Crystal  Symmetry  Case  Method  Defect formation energy [eV]
CuInY2  P4/mmm, no. 123  neutral Cu_{In} defect, supercell size: 32 atoms, reference: pure elements  r2SCAN meta-GGA  0.64